Computed values

Compound & Method & Remark & Reaction threshold energy from thermochemistry at 0 K [eV] \\
\hline
the gas-phase dissociative ionization e⁻ + Ni(CO)2(PH3) → Ni(CO)(PH3) + CO⁺ + 2 e⁻ & ωB97M-V//ωB97X-D3(BJ) & not checked against measurements & 15.57 \\